PBEsol+DMFT gives CsCl-type CoHf a calculated electronic band gap of 0.00 eV.